Computed values

Task: estimate the HISS result for a Sn substitutional on As in Th3P4-type Pa3As4 (site fraction 1/16).
Answer: DOS within ~0.4 eV of EF 0.832 states/eV per atom

Task: estimate the r²SCAN result for the neutral Mo vacancy (site 1 of 3) in Mo7RuN8 (space group #156) (32-atom supercell).
Answer: DOS within ~0.4 eV of EF 0.367 states/eV per atom

Task: estimate the HSE06 result for a neutral Mo vacancy (site 1 of 4) in V3Mo5N8 (space group P2/m) (32-atom cell).
Answer: DOS within ~0.4 eV of EF 0.278 states/eV per atom

Q: What does HSE03 give for a La substitutional on Mo (site 1 of 2) in delta3-MoN (site fraction 1/16)?
A: The DOS within ~0.4 eV of EF is 0.337 states/eV per atom.